Calculated properties

r²SCAN+rVV10 gives a gain peak (mostly the antisymmetric deformation of CH3 bonded to Si) in the infrared difference spectrum (after less before, reacting groups only, field normal to the surface, 20 cm-1 line width) of the step SiHMe3 → SiMe3* + H* on Ir(111) (clean) (computational cell 1.0 nm² in area) (remark: not checked against measurements; the product may have lower forms) an infrared intensity gained (per cell, as that of one line of the same height) of 3.1 km/mol.

r²SCAN+rVV10 gives a gain peak (mostly the O-H stretch of hydrogen-bonded OH bonded to Si; the higher in wavenumber of 2 such) in the infrared difference spectrum (after less before, reacting groups only, field normal to the surface, 20 cm-1 line width) of the step Hf-O-H* + InMe3 → Hf-O-InMe2* + CH4 (earlier: HfCl4 binds at O-H and loses Cl as HCl, then H2O replaces the grafted group's Cl with OH, releasing HCl (three times)) on hydroxylated α-cristobalite SiO₂(101) (single silanols, 4.9 OH/nm²) (computational cell 1.6 nm² in area) (remark: not checked against measurements; the product may have lower forms) an infrared intensity gained (per cell, as that of one line of the same height) of 180 km/mol.

r²SCAN+rVV10 gives a gain peak (mostly the symmetric Ge-H stretch of GeH3 bonded to Ge) in the infrared difference spectrum (after less before, reacting groups only, field normal to the surface, 20 cm-1 line width) of the step Ge2H6(g) → GeH3* + GeH3* (at two bonded surface atoms (bare Ge and bare Ge)) on otherwise H-covered Si(110) (1.3 nm² cell) (remark: not checked against measurements; the product may have lower forms) an infrared intensity gained (per cell, as that of one line of the same height) of 69 km/mol.

r²SCAN+rVV10 predicts that a gain peak (mostly the O-H stretch of weakly hydrogen-bonded OH bonded to three La) in the infrared difference spectrum (after less before, reacting groups only, field normal to the surface, 20 cm-1 line width) of the step O-HfCl3* + H2O → O-HfCl2(OH)* + HCl (earlier: HfCl4 binds at O-H and loses Cl as HCl) on hydroxylated h-La₂O₃(0001) (10.0 OH nm⁻²) (computational cell 1.2 nm² in area) (remark: not checked against measurements; one of several forms of this termination; the product may have lower forms) has an infrared intensity gained (per cell, as that of one line of the same height) of 40 km/mol.

r²SCAN+rVV10 predicts that a gain peak (mostly the C-C stretch of CH bonded to two C and Pt) in the infrared difference spectrum (after less before, reacting groups only, field normal to the surface, 20 cm-1 line width) of the step Pt(MeCp)Me3 → C9H15Pt* + H* (Pt(MeCp)Me3 dissociates at a C-H bond of the ring's methyl) on ruthenium(0001) carrying a quarter monolayer of oxygen in hcp hollows, (2×2) (computational cell 1.0 nm² in area) (remark: not checked against measurements; the product may have lower forms) has an infrared intensity gained (per cell, as that of one line of the same height) of 5.0 km/mol.

r²SCAN+rVV10 predicts that a gain peak (mostly the symmetric C-H stretch of CH3 bonded to N) in the infrared difference spectrum (after less before, reacting groups only, field normal to the surface, 20 cm-1 line width) of the step N-H* + Mo(NtBu)2(NMe2)2 → N-Mo(NtBu)2(NMe2)* + HNMe2 on NH₂/NH-terminated β-Si₃N₄(0001) (6.0 NH₂ nm⁻², 6.0 NH nm⁻²) (computational cell 1.5 nm² in area) (remark: not checked against measurements; the product may have lower forms) has an infrared intensity gained (per cell, as that of one line of the same height) of 50 km/mol.

r²SCAN+rVV10 predicts that a gain peak (mostly the O-H stretch of hydrogen-bonded OH bonded to two Al; the higher in wavenumber of 2 such) in the infrared difference spectrum (after less before, reacting groups only, field normal to the surface, 20 cm-1 line width) of the step O-SiMe3* + AlMe3 → O-AlMe2* + SiMe4 (earlier: SiMe3(NMe2) binds at O-H and loses NMe2 as HNMe2) on hydroxylated α-Al₂O₃(0001) with a bridging OH density of 15.3 nm⁻² (computational cell 1.4 nm² in area) (remark: not checked against measurements; the product may have lower forms) has an infrared intensity gained (per cell, as that of one line of the same height) of 71 km/mol.

r²SCAN+rVV10 gives a gain peak (mostly the rock of CH3 bonded to N; the 4th highest in wavenumber of 4 such) in the infrared difference spectrum (after less before, reacting groups only, field normal to the surface, 20 cm-1 line width) of the step Hf(NMe2)4 → Hf(NMe2)3* + NMe2* on bare GaN(10-10) surface (computational cell 1.0 nm² in area) (remark: not checked against measurements; the product may have lower forms) an infrared intensity gained (per cell, as that of one line of the same height) of 1.3 km/mol.

r²SCAN+rVV10 predicts that a gain peak (mostly the Si-H stretch of SiH bonded to two Ge) in the infrared difference spectrum (after less before, reacting groups only, field normal to the surface, 20 cm-1 line width) of the step H* + H* → H2(g) (with both atoms from the first of two neighbouring top atoms that aren't dimerised (SiH-H and SiH-H); each site atom also has an outer H) on H-covered Ge(001)-2×1, with its top layer of Si (2.6 nm² cell) (remark: not checked against measurements; the product may have lower forms) has an infrared intensity gained (per cell, as that of one line of the same height) of 12 km/mol.

r²SCAN+rVV10 predicts that a gain peak (mostly the O-H stretch of hydrogen-bonded OH bonded to three Mg; the lower in wavenumber of 2 such) in the infrared difference spectrum (after less before, reacting groups only, field normal to the surface, 20 cm-1 line width) of the step O-H* + Hf(NMe2)4 → O-Hf(NMe2)3* + HNMe2 on hydroxylated MgO(111) surface (13.1 bridging OH/nm²) (computational cell 0.9 nm² in area) (remark: not checked against measurements; the product may have lower forms) has an infrared intensity gained (per cell, as that of one line of the same height) of 160 km/mol.

r²SCAN+rVV10 gives a gain peak (mostly the rock of CH3 bonded to N; the 2nd highest in wavenumber of 3 such) in the infrared difference spectrum (after less before, reacting groups only, field normal to the surface, 20 cm-1 line width) of the step C-H* + Hf(NMe2)4 → C-Hf(NMe2)3* + HNMe2 on H/diamond(111) (one H on each outermost C) (computational cell 0.9 nm² in area) (remark: not checked against measurements; the product may have lower forms) an infrared intensity gained (per cell, as that of one line of the same height) of 9.9 km/mol.

r²SCAN+rVV10 gives a gain peak (mostly the O-H stretch of hydrogen-bonded OH bonded to Ga and In) in the infrared difference spectrum (after less before, reacting groups only, field normal to the surface, 20 cm-1 line width) of the step O-H* + O-MoO2Cl* → (O)2MoO2* + HCl (earlier: MoO2Cl2 binds at O-H and loses Cl as HCl) on amorphous InGaZnO₄ with 6.9 OH/nm² (computational cell 1.2 nm² in area) (remark: not checked against measurements; one small patch, and a learned potential made the glass; the product may have lower forms) an infrared intensity gained (per cell, as that of one line of the same height) of 39 km/mol.

r²SCAN+rVV10 gives a gain peak (mostly the antisymmetric C-H stretch of CH3 bonded to N; the highest in wavenumber of 3 such) in the infrared difference spectrum (after less before, reacting groups only, field normal to the surface, 20 cm-1 line width) of the step O-H* + Hf(NMe2)4 → O-Hf(NMe2)3* + HNMe2 on 4H-SiC(0001), with one OH on each top Si atom (1.0 nm² cell) (remark: not checked against measurements; an idealized termination; the product may have lower forms) an infrared intensity gained (per cell, as that of one line of the same height) of 4.9 km/mol.

r²SCAN+rVV10 gives a gain peak (mostly the bend of NH bonded to C and two W; the higher in wavenumber of 2 such) in the infrared difference spectrum (after less before, reacting groups only, field normal to the surface, 20 cm-1 line width) of the step aniline → NHPh* + H* (aniline dissociates at a bond to H) on bare W(110) (1.1 nm² cell) (remark: not checked against measurements; the product may have lower forms) an infrared intensity gained (per cell, as that of one line of the same height) of 1.5 km/mol.

r²SCAN+rVV10 predicts that a gain peak (mostly the O-H stretch of hydrogen-bonded OH bonded to two Hf; the lower in wavenumber of 2 such) in the infrared difference spectrum (after less before, reacting groups only, field normal to the surface, 20 cm-1 line width) of the step O-H* + O-HfCl3* → (O)2HfCl2* + HCl (earlier: HfCl4 binds at O-H and loses Cl as HCl; one surface proton had also moved) on OH-terminated monoclinic HfO₂(001) (7.6 bridging OH nm⁻²) (computational cell 1.1 nm² in area) (remark: not checked against measurements; the product may have lower forms) has an infrared intensity gained (per cell, as that of one line of the same height) of 1.2 km/mol.